BaPAs (P21/m) was studied in r2SCAN+SOC, where its volume equals 27.8 Å³ per atom. Na2MgZrSe4 (P2/m) was studied in r2SCAN, where its volume equals 23.1 Å³ per atom. La5Ta2O12 (C2/m) was studied in PBEsol, where its energy of formation equals -3.35 eV per atom. Ru3CoNi2 (Pmmm) was studied in AM05, where its net moment equals 0.23 μB per atom. Within r2SCAN, Ni2CuAl2 (P3m1) is found to have a resistivity times mean free path, ρλ (along c) of 11.22 10⁻¹⁶ Ω m². Within MACE-MPA-0 (machine-learned potential), Nb3AuN (Pm-3m) (remark: without LO-TO splitting) is found to have a top optical phonon of 520 cm⁻¹. Within RPA@r2SCAN, WC-type tungsten mononitride (remark: doubtful: it includes the strain energy of another functional's geometry) is found to have an energy of formation of -0.08 eV per atom. Measurements on WN (P-6m2) find a formation enthalpy of -24.5 kJ/mol, or -0.127 eV/atom (δ, WC-type, 298 K). Within r2SCAN, MgPb3Sn2Se6 (P3m1) (+3.6% shear strain between [11-20] and [1-100]) (remark: doubtful: the cell's symmetry or starting geometry may have kept it from a lower structure) is found to have an energy relative to the unstrained cell of 2.939 meV/atom and a shear stress of 0.955 GPa.